NiAg2CuIn2 (P3m1, no. 156) by OFR2 → calculated electronic band gap 0.00 eV
GeHBr3 (P63) by HSE06+D3(BJ) → calculated minimum direct band gap 4.795 eV, directionally averaged hole effective mass (harmonic mean) 2.123 m0